Simulation summary

r²SCAN+rVV10 gives tungsten(IV) telluride (Pmn2$_{1}$) a V/N of 26.4 Å^3/atom.